Simulation summary

Crystal; Case; Method; Remark; Barrier height from the adsorbed reactant to the transition state [eV]
reaction Ru(EtCp)(dmpd)* → Ru(EtCp)* + dmpd* on Ru(0001) precovered with 0.6 (EtCp) per nm²; 1.59 nm² cell, dmpd: 2,4-dimethylpentadienyl; rev-vdW-DF2; "this method missed its lab check on clean surfaces' barriers; only an estimate, as no saddle converged"; 0.87